| compound | symmetry | case | theory | remark | result |
|---|---|---|---|---|---|
| vertical heterostructure of one InSe monolayer on one polar α-In$_2$Se$_3$-type Al$_2$Te$_3$ monolayer | - | 1×1 on 1×1 cells, the polar layer strained to fit, the polar layer's dipole away from InSe, which lies on its sixfold side | optB86b-vdW | not checked against measurements | interlayer binding energy 19.71 meV/Å²; interlayer spacing between the facing atomic planes 3.170 Å; electrostatic potential step (vacuum above minus below) -1.374 V |
| gas-phase dissociative ionization e⁻ + RhCp(NMe3) → RhCp⁺ + NMe3 + 2 e⁻ | - | - | ωB97M-V//ωB97X-D3(BJ) | not checked against measurements | thermochemical threshold energy at 0 K 7.67 eV |
| alpha-aluminum oxide | - | lanthanum atom occupying an aluminum lattice site, charge +1, spin 1/2, about C1 symmetry, nucleus: Al with 6 O at 1.84 to 1.98 Å, 1.88 Å from the atom with the most spin | HSE06 | the isotropic part lacks core polarization | principal ²⁷Al hyperfine value (smallest in size) -9.53 MHz; principal ²⁷Al hyperfine value (middle in size) -11.4 MHz; principal ²⁷Al hyperfine value (largest in size) -12.1 MHz |
| amorphous In-Ga-O with In:Ga = 2:1 | - | O atom (neighbours Ga at 1.86 Å (which has 4 O), Ga at 1.92 Å (4 O), Ga at 1.95 Å (5 O)), defect-free, quenched sample 1 | HSE06 ΔSCF on r2SCAN geometries | not checked against measurements; a learned potential made the glass | core-level O 1s binding-energy shift (relative to its element's mean in the defect-free film) 0.88 eV |
| splitting of Mo(CH$_2$CHCH$_2$)(CO)* into co-products Mo(CO)* and CH$_2$CHCH$_2$* on the (321) face of molybdenum | - | - | RPBE//rev-vdW-DF2 | - | activation barrier from the adsorbed reactant 0.75 eV |
| bare TiN(100) | - | bis(tert-butylimido)bis(dimethylamido)molybdenum adsorbed on a full inhibitor layer of butanethiol (bound by BuSH → C4H9S* + ½ H2; 5.6 per nm²), 1.78 nm² cell, gas at 10 Pa | transition-state theory on rev-vdW-DF2//r2SCAN+rVV10 | not checked against measurements; the reference layer relaxed to a lower form; with estimated vibrations | log10 of the equilibrium fractional coverage by the intact molecule, ignoring reactions (250 °C) -11.8 |
| amorphous In-Ga-Zn oxide (In:Ga:Zn = 3:1:1) | - | In atom (neighbours O at 2.09, 2.16, 2.19 and 2.32 Å; nearest metal Zn at 3.16 Å; 2.14 Å from the defect) with the most spin in its sphere at an O vacancy (charge +1; the missing O was bonded to 1 In and 3 Zn; nearest metals In at 2.1 Å, Zn at 2.2 Å, Zn at 2.5 Å, Zn at 2.7 Å and Zn at 3.3 Å) | LAK on r2SCAN geometries | a learned potential made the glass; it may ionize in a larger cell; this form is never the stable one in HSE06 | net s spin on the atom (in its PAW sphere) 0.135 electrons; net p spin on the atom (in its PAW sphere) 0.054 electrons; net d spin on the atom (in its PAW sphere) -0.001 electrons |
| tungsten | Im$\bar{3}$m | in shear on (112) along [11-1], other stresses relaxed | RPBE | - | true shear stress (at 1.4% shear strain) 2.16 GPa; true shear stress (at 3.5% shear strain) 5.28 GPa; true shear stress (at 7% shear strain) 10.1 GPa; true shear stress (at 10.5% shear strain) 14.0 GPa; true shear stress (at 14% shear strain) 16.7 GPa; true shear stress (at 17.5% shear strain) 18.6 GPa |
| amorphous In-Ga-Zn-O (In:Ga:Zn = 2:3:1) | - | In atom (with a share of the trapped electrons; neighbours O at 2.13, 2.19, 2.21 and 2.34 Å; nearest metal Ga at 2.72 Å; 2.93 Å from the defect) at interstitial H (charge -1; as a hydroxyl; nearest metals Zn at 2.4 Å, In at 2.5 Å, In at 2.5 Å, In at 2.6 Å and In at 2.9 Å) | r2SCAN | not checked against measurements; a learned potential made the glass; metals trap two of the electrons, and in HSE06 such forms are almost never as stable as charge +1; includes a lasting rearrangement of the glass; without the cell's charged background, about 0.2 eV higher per unit of positive charge; with the core hole its sign may differ | initial-state In 1s binding-energy shift (relative to its element's mean in the defect-free film) 0.12 eV; initial-state In 1s binding-energy shift (relative to the same atom without the defect) 0.15 eV |
| amorphous Ta$_2$O$_5$ surface bearing 4.7 OH groups per nm² | - | reaction HfCp2Cl2 → Hf(C5H5)2Cl* + Cl* (HfCp2Cl2 = dichlorobis(cyclopentadienyl)hafnium), 1.27 nm² cell | HSE06-D3(BJ)//r2SCAN+rVV10 | not checked against measurements; one patch of a glass that a learned potential made; the slab has a lower form | reaction energy (from the separated reactants to the adsorbed products) -1.56 eV |
| aqueous-phase Si-N cleavage by HF + HCl in Si(NHSiH$_3$)$_2$F-NHSiH$_3$ (SiN cluster model) | - | 3 further explicit waters, etchant at 1 mol/L, its parts already together, an alternative to the lowest path found, associative path | ωB97M-V/SMD//B3LYP-D4 | this method missed its lab check; ωB97M-V's Si-N barriers are far below those from measured etch rates | Gibbs energy barrier at 25 °C (largest rise from the reactants or any minimum reached first) 46.4 kJ/mol |
| gas-phase ligand exchange NbH3Cp2 + Al(CH3)3 → NbH2(CH3)Cp2 + AlH(CH3)2 | - | - | PBE0-D3(BJ)//ωB97X-D3(BJ) | not checked against measurements | reaction enthalpy at 298 K 77.3 kJ/mol |
| amorphous In-Ga-Zn-O (In:Ga:Zn = 4:2:3) | - | Zn atom (neighbours O at 1.98, 2.00 and 2.12 Å; H at 1.62 Å; nearest metal In at 3.02 Å; 1.62 Å from the defect) at an O vacancy holding one H (charge +1; as H on metal; the missing O was bonded to 3 In and 1 Zn; nearest metals In at 1.9 Å, Zn at 2.0 Å, In at 2.5 Å, In at 3.1 Å and Zn at 3.5 Å) | r2SCAN | such values missed their lab check; a learned potential made the glass | quadrupole coupling C_Q of ⁶⁷Zn 26.8 MHz; field-gradient asymmetry η 0.73 |
| α-cristobalite SiO2(101) with 4.9 single silanols per nm² | - | band of the Si-O stretch of OH bonded to Hf and Si (mixed with the motion of the slab's own bonds; one mode per cell) at the reacting site after the step Hf-O-H* + ZrCl4 → Hf-O-ZrCl3* + HCl (earlier: HfCl4 binds at O-H and loses Cl as HCl, then H2O replaces the grafted group's Cl with OH, releasing HCl (three times)), 1.6 nm² cell | rev-vdW-DF2 | the product may have lower forms | mean length of the stretching bonds 1.700 Å |
| Ti(NMe2)4 adsorbed on a free monolayer of h-BN | - | coverage 0.74 per nm², intact | RPBE-D3//r2SCAN+rVV10 | not checked against measurements | adsorption energy (negative if bound) -0.61 eV |
| bare ($\bar{1}$11) surface of monoclinic ZrO$_2$ | - | surface Zr atom (bonded to 6 O, and to O of the adsorbate; 1.3 Å below the adsorbate-free surface's top heavy atom; one of 2 alike) beside reacted acetic acid (split into C2H3O2 (on Zr) and H (on O)), coverage 0.75 per nm² | HSE06 ΔSCF on r2SCAN+rVV10 geometries | its lab check passed, but had no case like this; other products may be lower; less sure for a transition metal in a compound | core-level Zr 3d5/2 binding-energy shift (relative to the substrate's own line) 0.10 eV |
| bare GaAs (110) substrate | - | Cl atom (bonded to Ga of the surface) of reacted SiCl4 (split into Cl3Si (on As) and Cl (on Ga)), coverage 0.74 per nm² | r2SCAN+rVV10 | other products may be lower | bond length Cl-Ga (to the surface) 2.18 Å; height above the adsorbate-free surface's top heavy atom 1.6 Å |
| gas-phase dissociative electron attachment e⁻ + InMe2(NH2) → InMe(NH2) + CH3⁻ | - | - | CCSD(T)//ωB97X-D3(BJ) | not checked against measurements | thermochemical threshold energy at 0 K 2.69 eV |
| the reaction CH2CHCHCHO* + O* → CH2CHCHCO* + OH* on Ir(211) | - | - | rev-vdW-DF2 | this method missed its lab check; a much lower path may exist | activation barrier from the separately adsorbed reactants 2.33 eV |
| aqueous cleavage of the Si-F bond of Si(OSiH3)2(OH)-F (a cluster model of fluorinated SiO2) by acid hydrolysis with H3O⁺ | - | 3 further explicit waters, etchant at 1 mol/L, associative path | PBE0-D3(BJ)/SMD//B3LYP-D4 | this method missed its lab check; probably too high, as the hydronium must stay beside the bond | Gibbs energy of the reactant complex relative to the separated reactants (25 °C) 32.4 kJ/mol; Gibbs energy of the first transition state relative to the separated reactants (Si-O forms, 25 °C) 68.2 kJ/mol; Gibbs energy of the intermediate relative to the separated reactants (adduct, 25 °C) 64.4 kJ/mol; Gibbs energy of the second transition state relative to the separated reactants (Si-F breaks and H transfer, 25 °C) 94.7 kJ/mol; Gibbs energy of the product complex relative to the separated reactants (25 °C) 56.8 kJ/mol |
| amorphous In-Ga-Zn-O (In:Ga:Zn = 1:3:6) | - | Zn atom (bonded to 4 O; 3.84 Å from the defect) at an O vacancy holding two H (charge 0; as two H on metals; the missing O was bonded to 1 Ga and 3 Zn; nearest metals Ga at 1.9 Å, Zn at 2.0 Å, Zn at 2.0 Å, Zn at 2.3 Å and Ga at 3.4 Å) | r2SCAN | not checked against measurements; a learned potential made the glass; with the core hole its sign may differ | initial-state Zn 1s binding-energy shift (relative to its element's mean in the defect-free film) -0.35 eV; initial-state Zn 1s binding-energy shift (relative to the same atom without the defect) -0.15 eV |
| C54-titanium disilicide | - | silver atom occupying a titanium lattice site | RPBE | not checked against measurements | lowest principal value of the elastic dipole (positive if it expands the crystal) 1.4 eV; middle principal value of the elastic dipole (positive if it expands the crystal) 5.6 eV; highest principal value of the elastic dipole (positive if it expands the crystal) 5.8 eV |
| CH$_2$CHCHCH$_2$(ads) → CH$_2$CHCHCH(ads) + H(ads) on Si-terminated tetragonal MoSi$_2$(112) | - | - | rev-vdW-DF2 | - | C-H distance in the transition state (breaking bond) 1.50 Å; magnitude of the transition state's imaginary frequency (rigid slab) 901 cm-1; net Bader charge on the adsorbate in the transition state -1.64 e; zero-point correction to the forward barrier -0.22 eV |
| gas-phase reaction of RhCl(CO) with HI giving the oxidative-addition product RhHClI(CO) | - | - | ωB97M-V//ωB97X-D3(BJ) | this method missed its lab check on activation energies | activation enthalpy at 298 K (from separated reactants, singlet path) -31.8 kJ/mol |
| monoclinic hafnia | - | fluorine atom occupying an oxygen lattice site adjacent to the hydrogen interstitial, charge -1, spin 1/2, on the O site with 3 Hf at a mean 2.08 Å, about C1 symmetry, nucleus: O with 3 Hf at 2.01 to 2.11 Å, 3.53 Å from the atom with the most spin | HSE06 | this charge is never the stable one | isotropic ¹⁷O hyperfine coupling a -6.68 MHz; axial ¹⁷O hyperfine coupling b (A∥ = a + 2b) -3.65 MHz; quadrupole coupling eQVzz/h of ¹⁷O 1.12 MHz; field-gradient asymmetry η 0.63; net spin on the atom (in its Voronoi cell) 0.059 electrons; net s spin on the atom (in its PAW sphere) 0.001 electrons |
| a free-standing (-201) film of 4 cation layers cut from β (C2/m) Ga2O3 | - | indexed on a 12.2 × 3.0 × 5.8 Å cell, bare | r2SCAN+rVV10 | not checked against measurements; the film left that phase as it relaxed, and what it became depends on the search | effective coordination number in cation layer 1 (counted from the surface, mean of both faces) 4.5; effective coordination number in cation layer 2 (counted from the surface, mean of both faces) 4.8 |
| reaction Cu(P(CH3)3)(Cp)* + O* → Cu(cyclo[CCHCHCHCH])(P(CH3)3)* + OH* on Cu(111) | - | - | harmonic transition-state theory on r2SCAN+rVV10//rev-vdW-DF2 | the same calculation in rev-vdW-DF2 missed its lab check on barriers; a lower minimum lies just before the saddle | log10 of the forward rate constant in s⁻¹ (200 °C, per site at unit coverages) 12.3; log10 of the forward rate constant in s⁻¹ (300 °C, per site at unit coverages) 12.4; log10 of the forward rate constant in s⁻¹ (400 °C, per site at unit coverages) 12.5 |
| CH$_3$N(CH)CCH adsorbed on CoAl(110) exposing both Al and Co atoms | - | - | rev-vdW-DF2 | this method missed its lab check | formation energy (against CH4(g), NH3(g) and H2(g)) 4.29 eV |
| gas-phase dissociative electron attachment e⁻ + GeHMeCl → GeMeCl⁻ + H | - | - | r2SCAN-D4//ωB97X-D3(BJ) | not checked against measurements | thermochemical threshold energy at 0 K 0.84 eV |
| post-perovskite IrNaO$_3$ | - | r2SCAN structure, axes a < c < b | r2SCAN + Boltzmann transport with a constant mean free path | not checked against measurements | transverse orbital magnetoresistance Δρ/ρ (averaged over three axes, with field times mean free path at 100 T nm) 1.1 %; transverse orbital magnetoresistance Δρ/ρ (averaged over three axes, with field times mean free path at 1000 T nm) 32 %; longitudinal orbital magnetoresistance Δρ/ρ (averaged over three axes, with field times mean free path at 100 T nm) 0.91 %; longitudinal orbital magnetoresistance Δρ/ρ (averaged over three axes, with field times mean free path at 1000 T nm) 19 % |
| gaseous Rh(thd)(CO)2⁺ | - | doublet, cation of: dicarbonyl(2,2,6,6-tetramethyl-3,5-heptanedionato)rhodium | ωB97X-D3(BJ) | - | zero-point energy 8.225 eV |
| rutile stannic oxide | - | silicon atom occupying a tin lattice site | r2SCAN with HSE06 band edges + a polaron self-interaction correction | - | zero phonon line (electron capture at charge +1) 2.13 eV; relaxation energy (electron capture at charge +1) 1.00 eV; mean phonon energy (electron capture at charge +1) 60 meV; lower bound on the Huang Rhys factor (electron capture at charge +1) 16.6; classical barrier to nonradiative capture (electron capture at charge +1) 0.32 eV; emission width at 300 K (electron capture at charge +1) 0.64 eV |